Computed values

orthorhombic La$_5$Co$_2$In (space group Immm) | DFT-r2SCAN | field gradient Vzz (Co) -2.20 ×10²¹ V/m² | field gradient's asymmetry (Co) 0.78 | quadrupole coupling size (Co) 22.3 MHz | highest NQR line (Co) 4.47 MHz | field gradient Vzz (In) 10.8 ×10²¹ V/m² | field gradient's asymmetry (In) 0.65